Relaxed structures from a DFT study of interstitial O near the interface of SiO2 on the polar faces of 4H-SiC

They can include metastable forms and reference structures, such as a clean host or a free molecule. Learned potentials proposed many of the starting structures, and made any amorphous part.

A periodic cell (C91H8O64Si120, charge +2), relaxed in HSE06:
283
Lattice="11.0972 0 0 -0.4268 11.089 0 -0.8096 0.6209 25.9901" pbc="T T T"
C 4.047 4.642 0.513
C 3.156 7.632 0.638
C 7.952 1.054 0.746
C 4.922 1.642 0.662
C 0.958 5.308 0.735
C 6.144 6.871 0.715
C 8.262 9.039 0.717
C 10.838 0.121 0.784
C 1.875 2.39 0.776
C 10.001 3.06 0.808
C 7.021 3.898 0.793
C 9.173 6.075 0.819
C 0.17 8.298 0.82
C 5.293 9.825 0.797
C 2.306 10.569 0.773
Si 3.616 2.907 1.239
Si 2.74 5.86 1.175
Si 5.724 5.138 1.298
Si 4.864 8.093 1.338
Si 1.884 8.826 1.349
Si 7.023 10.335 1.279
Si 1.447 0.67 1.389
Si 6.585 2.184 1.359
Si 0.594 3.587 1.395
Si 8.725 4.327 1.401
Si -0.237 6.592 1.445
Si 7.842 7.329 1.356
Si 9.969 9.508 1.386
Si 4.022 11.052 1.368
Si 9.621 1.373 1.51
C 2.739 5.85 3.136
C 6.584 2.161 3.25
C 3.609 2.908 3.173
C 5.717 5.119 3.206
C 7.865 7.326 3.244
C 4.867 8.079 3.228
C 1.894 8.812 3.241
C 7.023 10.321 3.205
C 1.457 0.677 3.272
C 9.59 1.398 3.348
C 0.607 3.617 3.277
C 8.724 4.366 3.279
C -0.233 6.579 3.302
C 9.988 9.53 3.272
C 4.025 11.045 3.251
Si 5.299 3.396 3.842
Si 2.329 4.133 3.822
Si 4.438 6.348 3.822
Si 6.582 8.579 3.834
Si 6.16 0.439 3.861
Si 3.174 1.187 3.852
Si 0.199 1.904 3.924
Si 8.287 2.642 3.894
Si 10.434 4.852 3.896
Si 7.426 5.603 3.856
Si 1.485 7.08 3.85
Si 9.57 7.811 3.888
Si 3.596 9.315 3.861
Si 0.608 10.034 3.876
Si 8.715 10.761 3.902
C 2.329 4.132 5.744
C 4.445 6.349 5.736
C 6.583 8.572 5.743
C 6.161 0.43 5.762
C 3.174 1.181 5.76
C 0.19 1.906 5.805
C 8.287 2.643 5.785
C 5.303 3.389 5.751
C 10.431 4.857 5.785
C 7.432 5.603 5.759
C 1.48 7.081 5.755
C 9.575 7.815 5.778
C 3.598 9.313 5.761
C 0.613 10.038 5.776
C 8.716 10.768 5.791
Si 1.474 0.676 6.39
Si 9.571 1.41 6.388
Si 6.575 2.151 6.377
Si 3.602 2.899 6.373
Si 0.625 3.635 6.383
Si 8.717 4.37 6.373
Si 5.721 5.116 6.357
Si 2.751 5.852 6.369
Si -0.23 6.586 6.369
Si 7.859 7.334 6.359
Si 4.874 8.076 6.355
Si 1.898 8.807 6.375
Si 10.003 9.542 6.385
Si 7.005 10.288 6.383
Si 4.027 11.036 6.377
C 1.474 0.678 8.287
C 9.571 1.413 8.28
C 6.575 2.146 8.279
C 3.603 2.892 8.28
C 0.624 3.634 8.283
C 8.721 4.369 8.269
C 5.722 5.115 8.262
C 2.747 5.852 8.274
C -0.23 6.588 8.264
C 7.86 7.338 8.254
C 4.875 8.077 8.257
C 1.898 8.806 8.274
C 10.006 9.547 8.277
C 7.004 10.292 8.282
C 4.027 11.033 8.283
Si 9.151 6.107 8.844
Si 7.864 0.926 8.901
Si 4.873 1.662 8.925
Si 1.904 2.405 8.905
Si 10.013 3.132 8.877
Si 7.002 3.872 8.855
Si 4.014 4.614 8.887
Si 1.045 5.357 8.897
Si 6.148 6.848 8.859
Si 3.178 7.576 8.895
Si 0.191 8.312 8.884
Si 8.291 9.066 8.873
Si 5.298 9.797 8.902
Si 2.326 10.531 8.897
Si -0.666 11.276 8.887
C 9.146 6.107 10.736
C 7.871 0.931 10.818
C 1.908 2.409 10.816
C 10.016 3.127 10.792
C 7.001 3.869 10.75
C 4.006 4.612 10.801
C 1.044 5.35 10.813
C 6.148 6.851 10.762
C 3.182 7.577 10.808
C 0.188 8.304 10.783
C 8.293 9.078 10.775
C 5.3 9.798 10.813
C 2.326 10.531 10.791
C -0.664 11.279 10.784
C 4.873 1.661 10.87
Si 8.719 4.372 11.261
Si 5.717 5.112 11.302
Si 7.864 7.351 11.302
Si 1.476 0.676 11.385
Si 9.587 1.403 11.419
Si 6.595 2.157 11.431
Si 0.624 3.621 11.425
Si 2.75 5.86 11.433
Si -0.247 6.579 11.377
Si 4.879 8.082 11.439
Si 1.894 8.811 11.401
Si 10.014 9.551 11.373
Si 7.003 10.294 11.419
Si 3.594 2.906 11.488
Si 4.013 11.005 11.469
C 1.485 0.674 13.242
C 8.701 4.384 13.162
C 5.729 5.111 13.201
C 7.872 7.349 13.227
C 10.016 9.548 13.247
C 2.764 5.873 13.344
C -0.267 6.553 13.291
C 1.875 8.811 13.277
C 7.006 10.298 13.312
C 9.601 1.407 13.385
C 6.619 2.165 13.388
C 0.606 3.603 13.356
Si 7.426 5.631 13.441
C 4.896 8.078 13.382
C 4.01 10.988 13.396
C 3.597 2.932 13.47
Si 8.349 2.692 13.821
Si 10.386 4.834 13.83
Si 9.595 7.824 13.827
Si 4.499 6.344 13.905
Si 1.436 7.106 13.894
Si 6.614 8.577 13.944
Si 0.619 10.05 13.873
Si 8.724 10.738 13.914
Si 6.145 0.414 13.974
Si 3.16 1.15 13.962
Si 0.249 1.847 13.961
Si 5.358 3.426 13.953
Si 2.264 4.205 14.034
Si 3.539 9.233 14.035
H 1.253 7.168 15.338
O 9.483 7.894 15.45
O 8.94 3.248 15.506
O 5.646 3.706 15.547
O 4.797 6.175 15.51
O 0.656 10.219 15.511
O 8.732 10.482 15.54
O 6.059 0.445 15.58
O 2.934 1.035 15.583
O 0.414 1.653 15.62
C 9.805 4.152 15.579
O 1.91 4.508 15.627
O 6.966 8.556 15.557
O 3.316 8.934 15.642
Si 8.457 8.98 16.124
Si 1.517 0.541 16.221
Si 5.189 4.944 16.503
H 10.155 4.351 16.597
H 10.29 1.616 17.075
Si 2.383 5.131 17.073
O 2.445 6.742 17.057
Si 3.062 8.248 17.117
Si 6.184 0.723 17.164
O 3.857 4.52 17.292
O 7.402 1.753 17.356
O 6.238 5.326 17.649
O 4.836 1.428 17.723
O 8.727 8.906 17.677
O 4.515 8.173 17.794
O 6.044 10.372 17.845
O 1.198 11.488 17.811
O 9.965 1.5 17.971
O 2.054 9.098 18.044
O 1.495 4.584 18.299
Si 8.563 2.142 18.411
O 8.703 3.772 18.482
O 8.919 6.453 18.697
Si 5.554 9.052 18.656
Si 8.369 7.962 18.944
Si 1.456 10.314 18.942
O 6.759 8.054 19.046
Si 4.52 2.204 19.122
O 2.967 2.614 19.248
Si 5.85 5.032 19.247
O 5.461 3.475 19.334
Si 8.67 5.05 19.492
Si 1.865 3.715 19.646
O 0.046 10.012 19.646
H 4.785 5.911 19.72
O 8.132 1.485 19.814
O 4.839 9.555 19.991
O 7.192 5.203 20.126
O 2.497 10.659 20.147
O 0.507 3.015 20.166
O 4.941 1.163 20.267
O 9.044 8.574 20.253
O 9.758 4.829 20.647
Si 4.041 10.77 20.676
Si 10.075 9.679 20.818
O 2.421 4.669 20.852
Si 8.658 1.159 21.304
Si -0.52 3.587 21.299
O 9.216 10.961 21.292
O 9.552 2.44 21.745
O 1.042 6.698 21.757
O -0.249 9.012 22.068
O 7.338 0.936 22.227
Si 1.651 5.252 22.169
O 4.506 10.693 22.22
O 0.418 4.212 22.476
Si 0.189 7.634 22.767
Si 5.609 11.531 23.081
O 9.968 6.791 23.224
O 2.535 5.501 23.497
O 5.209 1.573 23.849
O 1.144 7.923 24.046
O 8.823 4.469 24.131
O 4.111 3.707 24.244
O 9.746 2.042 24.344
O 5.068 6.002 24.328
O 3.927 8.196 24.288
O 6.671 8.252 24.306
O 6.145 10.652 24.311
O 2.612 1.594 24.388
O 2.369 10.126 24.352
O 8.695 10.389 24.36
O -0.015 11.255 24.356
Si 9.582 5.883 24.495
Si 3.672 5.183 24.611
Si 4.066 2.212 24.765
Si 5.309 7.524 24.835
Si 2.431 8.572 24.775
Si 7.303 9.681 24.851
Si 1.486 11.332 24.919
Si 9.619 11.638 24.909
Si 8.784 3.13 25.071
O -0.107 5.673 25.316
O 7.435 2.15 25.363
O 8.548 6.771 25.379
H 0.982 3.02 25.671
H 6.243 4.507 25.689
H -0.661 8.872 25.715
H 4.455 10.456 25.694

A periodic cell (C91H8O64Si120, charge +1, net moment 1 μB), relaxed in HSE06:
283
Lattice="11.0972 0 0 -0.4268 11.089 0 -0.8096 0.6209 25.9901" pbc="T T T"
C 4.052 4.638 0.513
C 3.16 7.628 0.637
C 7.957 1.051 0.745
C 4.927 1.638 0.661
C 0.962 5.304 0.735
C 6.148 6.867 0.714
C 8.265 9.036 0.715
C 10.843 0.118 0.782
C 1.879 2.386 0.774
C 10.006 3.057 0.807
C 7.025 3.895 0.792
C 9.177 6.072 0.818
C 0.175 8.294 0.818
C 5.298 9.822 0.794
C 2.311 10.565 0.773
Si 3.621 2.903 1.241
Si 2.744 5.856 1.178
Si 5.728 5.134 1.3
Si 4.868 8.09 1.339
Si 7.027 10.332 1.281
Si 1.452 0.667 1.39
Si 6.59 2.18 1.361
Si 0.599 3.584 1.396
Si 8.73 4.324 1.402
Si -0.233 6.589 1.446
Si 7.846 7.325 1.356
Si 1.888 8.823 1.351
Si 9.973 9.504 1.386
Si 4.027 11.048 1.37
Si 9.626 1.37 1.51
C 2.744 5.847 3.135
C 6.588 2.157 3.248
C 3.614 2.904 3.171
C 5.721 5.116 3.204
C 7.869 7.323 3.242
C 4.871 8.076 3.226
C 1.899 8.809 3.24
C 7.028 10.318 3.203
C 4.029 11.041 3.25
C 1.462 0.674 3.271
C 9.595 1.394 3.346
C 0.612 3.614 3.276
C 8.729 4.362 3.276
C -0.228 6.575 3.301
C 9.992 9.526 3.27
Si 5.303 3.392 3.845
Si 2.333 4.13 3.825
Si 4.442 6.345 3.825
Si 6.586 8.576 3.837
Si 6.165 0.435 3.864
Si 3.179 1.184 3.856
Si 0.204 1.901 3.926
Si 8.292 2.639 3.896
Si 10.438 4.848 3.898
Si 7.43 5.599 3.858
Si 1.49 7.076 3.853
Si 9.575 7.808 3.89
Si 3.6 9.312 3.864
Si 0.612 10.031 3.879
Si 8.72 10.757 3.904
C 5.307 3.386 5.749
C 2.334 4.129 5.741
C 4.449 6.346 5.734
C 6.587 8.569 5.741
C 6.165 0.426 5.76
C 3.179 1.178 5.759
C 0.195 1.903 5.803
C 8.291 2.639 5.782
C 10.435 4.854 5.781
C 7.437 5.6 5.755
C 1.485 7.077 5.753
C 9.579 7.812 5.775
C 3.602 9.31 5.76
C 0.617 10.034 5.774
C 8.719 10.764 5.788
Si 1.478 0.673 6.394
Si 9.575 1.406 6.391
Si 6.58 2.147 6.38
Si 3.607 2.896 6.379
Si 0.63 3.632 6.386
Si 8.722 4.367 6.377
Si 5.726 5.113 6.361
Si 2.756 5.848 6.375
Si -0.225 6.583 6.373
Si 7.862 7.331 6.363
Si 4.879 8.073 6.36
Si 1.902 8.803 6.38
Si 10.007 9.538 6.389
Si 7.009 10.285 6.388
Si 4.031 11.033 6.382
C 1.478 0.675 8.285
C 9.574 1.408 8.274
C 6.578 2.141 8.273
C 3.609 2.889 8.28
C 0.631 3.632 8.276
C 8.725 4.364 8.264
C 5.726 5.113 8.257
C 2.753 5.848 8.274
C -0.225 6.585 8.259
C 7.864 7.335 8.25
C 4.88 8.073 8.257
C 1.902 8.803 8.273
C 10.01 9.543 8.275
C 7.008 10.289 8.281
C 4.031 11.03 8.282
Si 9.156 6.104 8.846
Si 7.869 0.924 8.907
Si 4.878 1.659 8.932
Si 1.907 2.404 8.912
Si 10.021 3.127 8.878
Si 7.004 3.867 8.857
Si 4.022 4.612 8.897
Si 1.049 5.353 8.903
Si 6.154 6.843 8.867
Si 3.182 7.573 8.901
Si 0.194 8.308 8.889
Si 8.295 9.061 8.88
Si 5.303 9.793 8.907
Si 2.329 10.529 8.902
Si -0.663 11.273 8.892
C 7 3.862 10.737
C 9.15 6.103 10.724
C 7.875 0.928 10.816
C 1.91 2.41 10.814
C 10.027 3.119 10.774
C 4.017 4.611 10.806
C 1.048 5.348 10.811
C 6.154 6.846 10.765
C 3.186 7.575 10.808
C 0.191 8.3 10.78
C 8.296 9.071 10.775
C 5.303 9.794 10.814
C 2.327 10.529 10.791
C -0.662 11.277 10.78
C 4.878 1.657 10.867
Si 8.723 4.36 11.251
Si 5.734 5.106 11.323
Si 7.873 7.341 11.317
Si 1.476 0.678 11.391
Si 9.591 1.405 11.432
Si 6.601 2.156 11.446
Si 0.622 3.623 11.441
Si 2.754 5.856 11.437
Si -0.248 6.572 11.388
Si 4.886 8.077 11.445
Si 1.895 8.809 11.405
Si 10.018 9.55 11.376
Si 7.009 10.292 11.423
Si 3.598 2.902 11.491
Si 4.016 11.003 11.472
C 8.711 4.357 13.09
C 1.481 0.68 13.244
C 5.755 5.109 13.22
C 7.881 7.34 13.232
C 10.018 9.549 13.245
C 2.771 5.871 13.342
C -0.27 6.548 13.286
C 1.877 8.809 13.278
C 7.01 10.295 13.312
C 9.6 1.407 13.375
C 6.626 2.163 13.386
C 0.599 3.617 13.358
C 4.902 8.073 13.386
C 4.011 10.985 13.396
C 3.599 2.929 13.46
Si 7.477 5.603 13.495
Si 9.604 7.821 13.83
Si 8.365 2.714 13.882
Si 10.343 4.831 13.888
Si 4.51 6.334 13.909
Si 1.429 7.096 13.887
Si 6.626 8.57 13.944
Si 0.618 10.053 13.871
Si 8.731 10.749 13.91
Si 6.15 0.421 13.97
Si 3.158 1.151 13.958
Si 0.235 1.868 13.968
Si 5.362 3.417 13.953
Si 2.259 4.199 14.027
Si 3.541 9.229 14.033
H 1.258 7.16 15.333
O 8.797 3.255 15.442
C 9.58 4.372 15.537
O 4.79 6.174 15.52
O 9.505 7.922 15.452
O 0.659 10.217 15.51
O 8.729 10.493 15.537
O 6.052 0.441 15.58
O 2.937 1.03 15.58
O 0.42 1.655 15.621
O 5.595 3.686 15.558
O 1.957 4.497 15.627
O 6.973 8.557 15.56
O 3.319 8.932 15.643
Si 8.465 8.991 16.117
Si 1.513 0.546 16.212
Si 5.183 4.938 16.507
H 9.791 4.646 16.562
H 10.303 1.762 17.046
Si 2.382 5.129 17.073
O 2.429 6.743 17.061
Si 3.056 8.242 17.111
Si 6.168 0.725 17.16
O 3.861 4.544 17.334
O 7.372 1.755 17.381
O 4.816 1.426 17.725
O 6.239 5.317 17.653
O 8.721 8.915 17.677
O 4.505 8.163 17.8
O 6.019 10.373 17.847
O 1.2 11.49 17.807
O 9.965 1.536 17.918
O 2.055 9.097 18.046
O 1.497 4.588 18.306
Si 8.564 2.149 18.393
O 8.675 3.771 18.525
O 8.913 6.463 18.72
Si 5.543 9.049 18.652
Si 8.363 7.973 18.942
Si 1.456 10.319 18.932
O 6.753 8.062 19.049
Si 4.515 2.204 19.122
Si 5.84 5.032 19.245
O 2.959 2.606 19.264
O 5.454 3.473 19.352
Si 8.653 5.059 19.507
Si 1.86 3.715 19.644
O 0.048 10.017 19.645
H 4.774 5.909 19.716
O 8.169 1.451 19.795
O 4.831 9.547 19.994
O 7.173 5.22 20.14
O 2.493 10.661 20.146
O 0.497 3.025 20.17
O 4.942 1.161 20.267
O 9.033 8.594 20.253
O 9.743 4.845 20.668
Si 4.038 10.768 20.669
Si 10.078 9.684 20.815
O 2.419 4.659 20.861
Si 8.668 1.156 21.294
Si -0.532 3.597 21.298
O 9.238 10.967 21.32
O 9.54 2.448 21.748
O 1.048 6.694 21.761
O -0.244 9.006 22.062
O 7.341 0.933 22.215
Si 1.649 5.243 22.171
O 4.504 10.693 22.217
O 0.41 4.213 22.482
Si 0.193 7.632 22.764
Si 5.613 11.529 23.069
O 9.971 6.791 23.225
O 2.532 5.492 23.503
O 5.216 1.57 23.847
O 1.145 7.921 24.046
O 8.826 4.466 24.131
O 4.118 3.704 24.245
O 9.752 2.039 24.345
O 5.068 6 24.327
O 3.929 8.192 24.288
O 6.672 8.249 24.306
O 6.151 10.649 24.3
O 2.619 1.59 24.387
O 2.373 10.123 24.353
O 8.701 10.386 24.361
O -0.009 11.253 24.356
Si 9.587 5.881 24.494
Si 3.674 5.178 24.613
Si 4.074 2.208 24.764
Si 5.311 7.521 24.836
Si 2.433 8.569 24.776
Si 7.305 9.679 24.849
Si 1.491 11.329 24.92
Si 9.624 11.635 24.909
Si 8.79 3.127 25.072
O -0.103 5.671 25.315
O 7.441 2.147 25.361
O 8.551 6.768 25.378
H 0.987 3.016 25.67
H 6.247 4.504 25.688
H -0.656 8.869 25.714
H 4.46 10.453 25.692

A periodic cell (C91H8O64Si120), relaxed in HSE06:
283
Lattice="11.0972 0 0 -0.4268 11.089 0 -0.8096 0.6209 25.9901" pbc="T T T"
C 4.058 4.633 0.514
C 3.166 7.623 0.638
C 7.963 1.047 0.745
C 4.934 1.633 0.659
C 0.968 5.299 0.735
C 6.153 6.862 0.714
C 8.271 9.031 0.713
C 10.85 0.113 0.782
C 1.886 2.381 0.774
C 10.013 3.051 0.805
C 7.031 3.89 0.791
C 9.183 6.067 0.816
C 0.181 8.289 0.817
C 5.304 9.816 0.792
C 2.317 10.56 0.773
Si 3.627 2.897 1.244
Si 2.75 5.851 1.182
Si 5.734 5.129 1.304
Si 4.874 8.085 1.341
Si 7.033 10.327 1.283
Si 1.458 0.661 1.393
Si 6.596 2.175 1.363
Si 0.606 3.579 1.399
Si 8.736 4.319 1.403
Si -0.227 6.584 1.448
Si 7.852 7.321 1.358
Si 1.893 8.818 1.354
Si 9.979 9.499 1.388
Si 4.034 11.043 1.372
Si 9.632 1.365 1.511
C 2.75 5.842 3.133
C 6.593 2.151 3.247
C 3.62 2.898 3.17
C 5.727 5.111 3.203
C 7.875 7.318 3.24
C 4.877 8.071 3.224
C 1.905 8.804 3.24
C 7.033 10.312 3.2
C 4.035 11.036 3.249
C 1.468 0.668 3.27
C 9.601 1.388 3.344
C 0.618 3.608 3.274
C 8.735 4.357 3.273
C -0.222 6.57 3.299
C 9.998 9.52 3.268
Si 5.309 3.387 3.85
Si 2.341 4.125 3.829
Si 4.447 6.34 3.829
Si 6.591 8.57 3.84
Si 6.17 0.429 3.868
Si 3.185 1.179 3.862
Si 0.21 1.895 3.929
Si 8.297 2.633 3.898
Si 10.444 4.843 3.9
Si 7.436 5.594 3.861
Si 1.496 7.07 3.858
Si 9.58 7.802 3.894
Si 3.607 9.306 3.869
Si 0.618 10.025 3.885
Si 8.725 10.751 3.905
C 5.312 3.381 5.749
C 2.342 4.124 5.739
C 4.454 6.341 5.733
C 6.591 8.563 5.739
C 6.17 0.418 5.758
C 3.185 1.173 5.762
C 0.201 1.897 5.8
C 8.296 2.632 5.777
C 10.441 4.848 5.777
C 7.442 5.594 5.751
C 1.493 7.071 5.752
C 9.584 7.806 5.774
C 3.609 9.303 5.761
C 0.623 10.029 5.776
C 8.724 10.756 5.783
Si 1.483 0.669 6.403
Si 9.579 1.397 6.39
Si 6.585 2.14 6.383
Si 3.612 2.893 6.39
Si 0.638 3.627 6.387
Si 8.726 4.36 6.379
Si 5.73 5.109 6.367
Si 2.763 5.843 6.385
Si -0.218 6.576 6.376
Si 7.866 7.325 6.367
Si 4.885 8.066 6.371
Si 1.909 8.797 6.387
Si 10.011 9.531 6.395
Si 7.014 10.277 6.395
Si 4.037 11.026 6.389
C 7.866 7.329 8.244
C 1.482 0.673 8.289
C 9.578 1.397 8.263
C 6.581 2.131 8.267
C 3.613 2.888 8.287
C 0.641 3.628 8.265
C 8.73 4.356 8.255
C 5.73 5.11 8.251
C 2.761 5.841 8.281
C -0.215 6.58 8.253
C 4.887 8.064 8.263
C 1.91 8.798 8.274
C 10.013 9.537 8.273
C 7.013 10.28 8.281
C 4.035 11.022 8.283
Si 9.16 6.103 8.842
Si 7.873 0.917 8.911
Si 4.88 1.652 8.937
Si 1.909 2.405 8.927
Si 10.034 3.114 8.866
Si 7 3.861 8.854
Si 4.037 4.609 8.921
Si 1.055 5.346 8.911
Si 6.164 6.832 8.889
Si 3.189 7.566 8.913
Si 0.2 8.304 8.89
Si 8.299 9.049 8.893
Si 5.308 9.784 8.917
Si 2.333 10.524 8.911
Si -0.66 11.267 8.897
C 10.043 3.1 10.735
C 6.992 3.849 10.712
C 9.159 6.1 10.698
C 7.876 0.919 10.813
C 1.906 2.416 10.832
C 4.045 4.611 10.828
C 1.055 5.343 10.815
C 6.166 6.833 10.782
C 3.193 7.569 10.816
C 0.198 8.301 10.771
C 8.299 9.05 10.78
C 5.307 9.784 10.819
C 2.327 10.527 10.796
C -0.661 11.273 10.781
C 4.873 1.648 10.86
Si 8.728 4.343 11.191
Si 1.474 0.679 11.401
Si 9.592 1.408 11.432
Si 6.596 2.152 11.439
Si 5.777 5.099 11.4
Si -0.249 6.572 11.375
Si 7.883 7.309 11.371
Si 1.898 8.802 11.409
Si 10.018 9.544 11.376
Si 7.018 10.278 11.428
Si 3.602 2.904 11.501
Si 0.602 3.628 11.465
Si 2.767 5.845 11.451
Si 4.9 8.061 11.46
Si 4.019 10.996 11.476
C 8.727 4.305 12.945
C 7.908 7.301 13.247
C 10.026 9.558 13.242
C 1.474 0.688 13.255
C 5.828 5.097 13.282
C -0.269 6.566 13.252
C 1.881 8.803 13.282
C 7.015 10.277 13.314
C 9.589 1.406 13.383
C 6.607 2.148 13.36
C 0.56 3.641 13.423
C 2.784 5.862 13.354
C 4.917 8.056 13.399
C 4.01 10.975 13.398
C 3.592 2.925 13.459
Si 8.343 2.74 13.831
Si 7.641 5.52 13.825
Si 9.605 7.83 13.817
Si 10.24 4.878 13.862
Si 4.551 6.302 13.923
Si 1.426 7.083 13.878
Si 6.662 8.531 13.942
Si 0.621 10.053 13.871
Si 8.732 10.751 13.905
Si 6.155 0.414 13.958
Si 3.158 1.151 13.957
Si 0.214 1.876 13.984
Si 5.363 3.418 13.959
Si 2.252 4.197 14.043
Si 3.553 9.214 14.03
O 8.584 3.41 15.349
C 8.854 4.838 15.286
H 1.246 7.14 15.325
O 9.541 7.937 15.449
O 0.666 10.212 15.515
O 8.737 10.497 15.536
O 6.054 0.439 15.573
O 2.939 1.029 15.584
O 0.414 1.65 15.637
O 5.52 3.636 15.586
O 4.78 6.164 15.551
O 6.992 8.549 15.571
O 3.321 8.93 15.646
O 1.993 4.48 15.656
Si 8.487 8.99 16.107
Si 1.515 0.543 16.21
H 8.93 5.219 16.298
Si 5.181 4.917 16.516
H 10.333 1.792 17.037
Si 6.176 0.731 17.146
Si 2.392 5.131 17.092
O 2.418 6.745 17.078
Si 3.059 8.237 17.106
O 7.386 1.751 17.376
O 3.873 4.569 17.397
O 4.83 1.436 17.729
O 6.256 5.286 17.655
O 8.741 8.924 17.674
O 4.507 8.16 17.803
O 6.017 10.38 17.848
O 1.209 11.49 17.809
O 9.983 1.553 17.904
O 2.065 9.095 18.052
O 1.502 4.587 18.326
Si 8.581 2.16 18.372
O 8.688 3.779 18.515
Si 5.549 9.05 18.641
O 8.927 6.471 18.717
Si 8.373 7.981 18.93
Si 1.466 10.319 18.928
O 6.764 8.067 19.039
Si 4.53 2.204 19.128
Si 5.856 5.025 19.244
O 2.973 2.599 19.282
O 5.467 3.469 19.388
Si 8.669 5.064 19.494
Si 1.873 3.709 19.651
H 4.801 5.913 19.723
O 0.06 10.019 19.651
O 8.192 1.46 19.783
O 4.844 9.538 19.995
O 7.192 5.221 20.137
O 2.502 10.657 20.148
O 0.513 3.013 20.186
O 4.956 1.152 20.269
O 9.036 8.599 20.25
O 9.76 4.847 20.657
Si 4.049 10.76 20.664
Si 10.084 9.686 20.811
O 2.428 4.653 20.875
Si 8.676 1.162 21.281
Si -0.525 3.598 21.296
O 9.246 10.972 21.319
O 9.543 2.454 21.751
O 1.056 6.694 21.765
O -0.244 9.004 22.063
O 7.348 0.934 22.204
Si 1.653 5.241 22.176
O 4.512 10.686 22.216
O 0.409 4.217 22.488
Si 0.196 7.631 22.763
Si 5.622 11.528 23.061
O 9.975 6.788 23.225
O 2.533 5.49 23.512
O 5.223 1.568 23.842
O 1.147 7.922 24.047
O 8.832 4.462 24.131
O 4.122 3.7 24.245
O 9.758 2.034 24.346
O 5.072 5.996 24.326
O 3.932 8.186 24.288
O 6.674 8.248 24.306
O 6.163 10.651 24.293
O 2.627 1.583 24.386
O 2.379 10.118 24.353
O 8.709 10.38 24.361
O -0.002 11.25 24.355
Si 9.593 5.876 24.494
Si 3.678 5.173 24.617
Si 4.082 2.203 24.763
Si 5.314 7.516 24.837
Si 2.437 8.564 24.778
Si 7.311 9.677 24.848
Si 1.498 11.324 24.922
Si 9.631 11.63 24.91
Si 8.796 3.122 25.073
O -0.097 5.668 25.314
O 7.446 2.145 25.36
O 8.556 6.763 25.375
H 0.994 3.01 25.67
H 6.252 4.498 25.687
H -0.649 8.864 25.713
H 4.466 10.449 25.69
